Computed values

1. ordered GaP0.2Sb0.8 [No. 82]: LDA formation energy -0.18 eV/atom
2. Pb2BaI6 [No. 166]: optB88-vdW formation energy -1.47 eV/atom
3. TiCrSi4C6 [Pmm2]: PBEsol formation energy -0.05 eV/atom
4. MgScPtAu [F-43m]: optPBE-vdW formation energy -0.94 eV/atom
5. WSnZn2Mg2O8 [No. 12]: PBEsol formation energy -1.93 eV/atom
6. GaHf2Ti [No. 123]: vdW-DF-cx (remark: doubtful: it includes the strain energy of another functional's geometry) formation energy -0.27 eV/atom
7. Lu4SrBa2O9 [No. 146]: PBEsol formation energy -3.29 eV/atom
8. NiCoB2 [No. 38]: PBEsol formation energy -0.37 eV/atom